DFT results

the reaction O2* → 2 O* on Si-terminated tetragonal WSi2(112) precovered with 12.9 O per nm², 1.24 nm² cell
functional: harmonic transition-state theory on rev-vdW-DF2
remark: this method missed its lab check on clean surfaces' barriers; the surface itself rearranges; the layer rearranges into a higher form than its reference, and a lower one may exist; it may split as it lands; may include a further rebuilding of the surface
log10 of the forward rate constant in s⁻¹ at 200 °C: 9.2
log10 of the forward rate constant in s⁻¹ at 300 °C: 9.9
log10 of the forward rate constant in s⁻¹ at 400 °C: 10.4

reaction Si3H8* + F* → SiH3SiH2SiH2* + HF* on Si-terminated MnP-type RhSi(011) (axes b < a < c) precovered with 10.1 F per nm², 1.58 nm² of surface per periodic cell
functional: harmonic transition-state theory on RPBE//rev-vdW-DF2
remark: the surface itself rearranges; the layer rearranges into a lower form than its reference; the layer has a lower arrangement that the search missed; may include a further rebuilding of the surface; only an estimate, as no saddle converged
base-10 logarithm of the per-site forward rate constant in s⁻¹ at 200 °C and unit coverages: -10.6
base-10 logarithm of the per-site forward rate constant in s⁻¹ at 300 °C and unit coverages: -6.2
base-10 logarithm of the per-site forward rate constant in s⁻¹ at 400 °C and unit coverages: -3.1

elementary step SiH4* → SiH3* + H* on the Si termination of NbSi2(10-12) at 5.2 nm⁻² I precoverage, 1.53 nm² of surface per periodic cell
functional: harmonic transition-state theory on RPBE//rev-vdW-DF2
remark: the layer rearranges into a higher form than its reference, and a lower one may exist; the surface itself rearranges; the reactant is unbound in this method, so this means little
log10 of the forward rate constant in s⁻¹ at 200 °C: 10.8
log10 of the forward rate constant in s⁻¹ at 300 °C: 11.2
log10 of the forward rate constant in s⁻¹ at 400 °C: 11.5

SiBr3CH3* → SiBr3* + CH3* on the Si-terminated ZrSi2(021) surface (c < a < b)
functional: harmonic transition-state theory on r2SCAN+rVV10//rev-vdW-DF2
remark: the same calculation in rev-vdW-DF2 missed its lab check on barriers; only an estimate, as no saddle converged; further bonds break past the saddle
log10 of the forward rate constant in s⁻¹ at 200 °C: -0.6
log10 of the forward rate constant in s⁻¹ at 300 °C: 1.7
log10 of the forward rate constant in s⁻¹ at 400 °C: 3.3
log10(k_rev/s⁻¹) at 300 °C, per site at unit coverages: -9.9
log10 γ at 300 °C, γ = reaction probability per gas-surface collision: -11.1

reaction Ir(acac)(CO)* → Ir(acac)* + CO* on Si-terminated IrSi(011) (axes b < a < c), acac: acetylacetonate
functional: harmonic transition-state theory on RPBE//rev-vdW-DF2
log10 of the forward rate constant in s⁻¹ at 200 °C: -4.9
log10 of the forward rate constant in s⁻¹ at 300 °C: -1.9
log10 of the forward rate constant in s⁻¹ at 400 °C: 0.3
log10(k_rev/s⁻¹) at 300 °C, per site at unit coverages: 3.9

the reaction HI* + F* → HF* + I* on Ru(0001) precovered with 11.8 F per nm², 1.02 nm² cell
functional: harmonic transition-state theory on rev-vdW-DF2
remark: this method missed its lab check on clean surfaces' barriers; the barrier may be far too high, as the top wasn't joined to the reactant; a lower path, on which other bonds change too, may exist; no saddle, as the path falls straight to the products
base-10 logarithm of the per-site forward rate constant in s⁻¹ at 200 °C and unit coverages: 8.1
base-10 logarithm of the per-site forward rate constant in s⁻¹ at 300 °C and unit coverages: 8.8
base-10 logarithm of the per-site forward rate constant in s⁻¹ at 400 °C and unit coverages: 9.3

AlCl3I* → AlCl2I* + Cl* on Al/Cu-terminated η2-CuAl(001) (axes b < c < a)
functional: harmonic transition-state theory on optB88-vdW//rev-vdW-DF2
remark: the same calculation in rev-vdW-DF2 missed its lab check on barriers
log10 of the forward rate constant in s⁻¹ at 200 °C: 12.5
log10 of the forward rate constant in s⁻¹ at 300 °C: 12.5
log10 of the forward rate constant in s⁻¹ at 400 °C: 12.5
log10(k_rev/s⁻¹) at 300 °C, per site at unit coverages: 10.1

Al(hfac)* to Al* + hfac* on rhodium(100), hfac: hexafluoroacetylacetonate
functional: harmonic transition-state theory on optB88-vdW//rev-vdW-DF2
remark: the same calculation in rev-vdW-DF2 missed its lab check on barriers; a lower path, on which other bonds change too, may exist
log10 of the forward rate constant in s⁻¹ at 200 °C: 0.0
log10 of the forward rate constant in s⁻¹ at 300 °C: 2.3
log10 of the forward rate constant in s⁻¹ at 400 °C: 3.9
log10(k_rev/s⁻¹) at 300 °C, per site at unit coverages: 5.6

reaction Hf(NH2)(Cp)* → HfCp(NH)* + H* on Hf/N-terminated HfN(100)
functional: harmonic transition-state theory on RPBE//rev-vdW-DF2
remark: the barrier may be too low, as DFT didn't follow the whole path
log10 of the forward rate constant in s⁻¹ at 200 °C: 6.3
log10 of the forward rate constant in s⁻¹ at 300 °C: 7.4
log10 of the forward rate constant in s⁻¹ at 400 °C: 8.3
log10(k_rev/s⁻¹) at 300 °C, per site at unit coverages: 2.7

SiH4* → SiH3* + H* on a NiSi(111) slab (Ni/Si-terminated) with a preadsorbed EtCp coverage of 1.9 nm⁻², 1.54 nm² of surface per periodic cell
functional: harmonic transition-state theory on r2SCAN+rVV10//rev-vdW-DF2
remark: the same calculation in rev-vdW-DF2 missed its lab check on clean surfaces' barriers; an adsorbed state may be short-lived; the saddle has no imaginary mode on a rigid slab
log10 of the forward rate constant in s⁻¹ at 200 °C: 10.4
log10 of the forward rate constant in s⁻¹ at 300 °C: 10.5
log10 of the forward rate constant in s⁻¹ at 400 °C: 10.6

reaction (CH3)2NNH2* → N(CH3)2* + NH2* on Mo(110) precovered with 4.5 N(CH3)2 per nm², 1.12 nm² of surface per periodic cell
functional: harmonic transition-state theory on rev-vdW-DF2
remark: this method missed its lab check on clean surfaces' barriers; the layer rearranges into a higher form than its reference, and a lower one may exist; only an estimate, as no saddle converged; may be too fast, as any rise to the separated fragments isn't counted
log10 of the forward rate constant in s⁻¹ at 200 °C: 8.8
log10 of the forward rate constant in s⁻¹ at 300 °C: 9.7
log10 of the forward rate constant in s⁻¹ at 400 °C: 10.3

reaction Zr(MeCp)(CH3)* → Zr(MeCp)* + CH3* on Al-terminated D023-ZrAl3(110)
functional: harmonic transition-state theory on optB88-vdW//rev-vdW-DF2
remark: the same calculation in rev-vdW-DF2 missed its lab check on barriers
log10 of the forward rate constant in s⁻¹ at 200 °C: 8.6
log10 of the forward rate constant in s⁻¹ at 300 °C: 9.5
log10 of the forward rate constant in s⁻¹ at 400 °C: 10.2
log10(k_rev/s⁻¹) at 300 °C, per site at unit coverages: 6.9

the reaction Al(CH3CH(CH2)CH3)Cl2* → AlCl2* + CH3CH(CH2)CH3* on Al-terminated NiAl(100)
functional: harmonic transition-state theory on rev-vdW-DF2
remark: this method missed its lab check on barriers; the barrier may be far too high, as the top wasn't joined to the reactant; no saddle, as the path falls straight to the products
log10 of the forward rate constant in s⁻¹ at 200 °C: 6.8
log10 of the forward rate constant in s⁻¹ at 300 °C: 7.8
log10 of the forward rate constant in s⁻¹ at 400 °C: 8.5
log10(k_rev/s⁻¹) at 300 °C, per site at unit coverages: 7.7
log10 γ at 300 °C, γ = reaction probability per gas-surface collision: 0.0

bond scission of adsorbed CNC(CH3)NC that gives CNC(CH2)NC* and H* on nickel (111)
functional: harmonic transition-state theory on optB88-vdW//rev-vdW-DF2
remark: the same calculation in rev-vdW-DF2 missed its lab check on barriers
log10 of the forward rate constant in s⁻¹ at 200 °C: -4.2
log10 of the forward rate constant in s⁻¹ at 300 °C: -1.3
log10 of the forward rate constant in s⁻¹ at 400 °C: 0.8
log10(k_rev/s⁻¹) at 300 °C, per site at unit coverages: 3.7

bond scission of adsorbed SiHF that gives SiH* and F* on platinum (111)
functional: harmonic transition-state theory on RPBE//rev-vdW-DF2
remark: the saddle has no imaginary mode on a rigid slab
log10 of the forward rate constant in s⁻¹ at 200 °C: -7.8
log10 of the forward rate constant in s⁻¹ at 300 °C: -4.3
log10 of the forward rate constant in s⁻¹ at 400 °C: -1.8
log10(k_rev/s⁻¹) at 300 °C, per site at unit coverages: 10.5

AlClF(ads) → AlCl(ads) + F(ads) on Al-terminated Ni2Al3(10-11)
functional: harmonic transition-state theory on RPBE//rev-vdW-DF2
log10 of the forward rate constant in s⁻¹ at 200 °C: 9.5
log10 of the forward rate constant in s⁻¹ at 300 °C: 10.1
log10 of the forward rate constant in s⁻¹ at 400 °C: 10.5
log10(k_rev/s⁻¹) at 300 °C, per site at unit coverages: 6.0

scission of surface-bound SiH(CH3)3 into surface-bound SiH(CH3)2 and CH3 on Ir(111) predosed with Si to 7.8 atoms/nm², 1.03 nm² of surface per periodic cell
functional: harmonic transition-state theory on rev-vdW-DF2
remark: this method missed its lab check on clean surfaces' barriers; may be too fast, as any rise to the separated fragments isn't counted
log10 of the forward rate constant in s⁻¹ at 200 °C: -0.9
log10 of the forward rate constant in s⁻¹ at 300 °C: 1.4
log10 of the forward rate constant in s⁻¹ at 400 °C: 3.0
log10 γ at 300 °C, γ = reaction probability per gas-surface collision: -10.8

reaction Ru(chd)(CO)3* → Ru(cyclo[CH2CHCHCHCHCH])(CO)3* + H* on Al-terminated RuAl(100) precovered with 14.9 Al per nm², 1.61 nm² cell, chd: 1,3-cyclohexadiene
functional: harmonic transition-state theory on r2SCAN+rVV10//rev-vdW-DF2
remark: the same calculation in rev-vdW-DF2 missed its lab check on clean surfaces' barriers; the surface itself rearranges; the layer is metastable; may be too fast, as any rise to the separated fragments isn't counted
log10 of the forward rate constant in s⁻¹ at 200 °C: -3.4
log10 of the forward rate constant in s⁻¹ at 300 °C: -0.4
log10 of the forward rate constant in s⁻¹ at 400 °C: 1.7

the reaction SiF4* → SiF3* + F* on Si-terminated HfSi(210) (axes b < c < a)
functional: harmonic transition-state theory on r2SCAN+rVV10//rev-vdW-DF2
remark: the same calculation in rev-vdW-DF2 missed its lab check on barriers; DFT didn't follow the whole path
log10 of the forward rate constant in s⁻¹ at 200 °C: 10.4
log10 of the forward rate constant in s⁻¹ at 300 °C: 10.7
log10 of the forward rate constant in s⁻¹ at 400 °C: 10.9
log10(k_rev/s⁻¹) at 300 °C, per site at unit coverages: 3.5
log10 γ at 300 °C, γ = reaction probability per gas-surface collision: -0.6

step in which adsorbed H2O and adsorbed I react to give adsorbed HI and adsorbed OH on Co/Si-terminated CoSi2(110)
functional: harmonic transition-state theory on rev-vdW-DF2
remark: this method missed its lab check on barriers
base-10 logarithm of the per-site forward rate constant in s⁻¹ at 200 °C and unit coverages: 6.8
base-10 logarithm of the per-site forward rate constant in s⁻¹ at 300 °C and unit coverages: 7.6
base-10 logarithm of the per-site forward rate constant in s⁻¹ at 400 °C and unit coverages: 8.2
log10(k_rev/s⁻¹) at 300 °C, per site at unit coverages: 11.1

reaction AlCl3* + CuI* → AlCl3I* + Cu* on Al/Cu-terminated θ-CuAl2(101)
functional: harmonic transition-state theory on optB88-vdW//rev-vdW-DF2
remark: the same calculation in rev-vdW-DF2 missed its lab check on barriers; only an estimate, as no saddle converged; further bonds break past the saddle
base-10 logarithm of the per-site forward rate constant in s⁻¹ at 200 °C and unit coverages: 4.6
base-10 logarithm of the per-site forward rate constant in s⁻¹ at 300 °C and unit coverages: 6.0
base-10 logarithm of the per-site forward rate constant in s⁻¹ at 400 °C and unit coverages: 7.0
log10(k_rev/s⁻¹) at 300 °C, per site at unit coverages: 11.1

the reaction WCl5* + AlH3* → AlH3Cl* + WCl4* on W(110)
functional: harmonic transition-state theory on rev-vdW-DF2
remark: this method missed its lab check on barriers; close to its periodic image, so may depend on the cell's size; only an estimate, as no saddle converged
base-10 logarithm of the per-site forward rate constant in s⁻¹ at 200 °C and unit coverages: 11.0
base-10 logarithm of the per-site forward rate constant in s⁻¹ at 300 °C and unit coverages: 11.1
base-10 logarithm of the per-site forward rate constant in s⁻¹ at 400 °C and unit coverages: 11.3
log10(k_rev/s⁻¹) at 300 °C, per site at unit coverages: 4.1

reaction Pt(CH3)3(Cp)* → Pt(CH3)2(Cp)* + CH3* on Si-terminated PtSi(011) (axes b < a < c) precovered with 15.8 Si per nm², 1.58 nm² of surface per periodic cell
functional: harmonic transition-state theory on r2SCAN+rVV10//rev-vdW-DF2
remark: the same calculation in rev-vdW-DF2 missed its lab check on clean surfaces' barriers; the surface itself rearranges; the search may have missed a lower arrangement of the layer; may be too fast, as any rise to the separated fragments isn't counted
log10 of the forward rate constant in s⁻¹ at 200 °C: 4.1
log10 of the forward rate constant in s⁻¹ at 300 °C: 5.7
log10 of the forward rate constant in s⁻¹ at 400 °C: 6.8
log10 γ at 300 °C, γ = reaction probability per gas-surface collision: -6.8

HCl* dissociation to Cl* + H* on Cl-precovered (5.2 nm⁻²) Si-terminated NiSi2(111), 1.15 nm² of surface per periodic cell
functional: harmonic transition-state theory on rev-vdW-DF2
remark: this method missed its lab check on clean surfaces' barriers
log10 of the forward rate constant in s⁻¹ at 200 °C: 9.1
log10 of the forward rate constant in s⁻¹ at 300 °C: 9.7
log10 of the forward rate constant in s⁻¹ at 400 °C: 10.1
log10(k_rev/s⁻¹) at 300 °C, per site at unit coverages: 2.7

reaction H2* → 2 H* on Al/Ir-terminated IrAl(110) precovered with 3.9 Al per nm², 1.02 nm² of surface per periodic cell
functional: harmonic transition-state theory on optB88-vdW//rev-vdW-DF2
remark: the same calculation in rev-vdW-DF2 missed its lab check on clean surfaces' barriers
log10 of the forward rate constant in s⁻¹ at 200 °C: -2.1
log10 of the forward rate constant in s⁻¹ at 300 °C: 0.0
log10 of the forward rate constant in s⁻¹ at 400 °C: 1.4
log10(k_rev/s⁻¹) at 300 °C, per site at unit coverages: -8.2
log10 γ at 300 °C, γ = reaction probability per gas-surface collision: -11.7

SiBrCH3* → CH3* + SiBr* on Si-terminated Mo5Si3(110)
functional: harmonic transition-state theory on RPBE//rev-vdW-DF2
log10 of the forward rate constant in s⁻¹ at 200 °C: -4.3
log10 of the forward rate constant in s⁻¹ at 300 °C: -1.3
log10 of the forward rate constant in s⁻¹ at 400 °C: 0.8
log10(k_rev/s⁻¹) at 300 °C, per site at unit coverages: 2.5

reaction CH3* → CH2* + H* on Ru/Si-terminated CsCl-type RuSi(110) precovered with 8.2 CH3 per nm², 0.97 nm² of surface per periodic cell
functional: harmonic transition-state theory on rev-vdW-DF2
remark: this method missed its lab check on clean surfaces' barriers; the surface itself rearranges; the layer rearranges into a higher form than its reference, and a lower one may exist
log10 of the forward rate constant in s⁻¹ at 200 °C: 10.5
log10 of the forward rate constant in s⁻¹ at 300 °C: 10.9
log10 of the forward rate constant in s⁻¹ at 400 °C: 11.2
log10(k_rev/s⁻¹) at 300 °C, per site at unit coverages: 9.0

the reaction Ti(C6H6)2* → Ti(cyclo[CCHCHCHCHCH])(C6H6)* + H* on Si/Ti-terminated Ti5Si3(0001)
functional: harmonic transition-state theory on optB88-vdW//rev-vdW-DF2
remark: the same calculation in rev-vdW-DF2 missed its lab check on barriers; the program warned about an electronic state
log10 of the forward rate constant in s⁻¹ at 200 °C: 12.0
log10 of the forward rate constant in s⁻¹ at 300 °C: 12.2
log10 of the forward rate constant in s⁻¹ at 400 °C: 12.3
log10(k_rev/s⁻¹) at 300 °C, per site at unit coverages: -10.5
log10 γ at 300 °C, γ = reaction probability per gas-surface collision: 0.0